Computed values

crystal & symmetry & method & result \\
\hline
Gd4Ag15In5 & Cm & DFT (r2SCAN) & crystal density 9.52 g/cm^3; energy above the convex hull of competing phases 43 meV per atom; E$_{coh}$ 3.18 eV per atom; DOS at E$_{F}$ 0.29 per eV per atom \\
Ba$_{2}$SrMoO$_{6}$ & I4/m & DFT (r2SCAN) & formation energy -2.9 eV per atom \\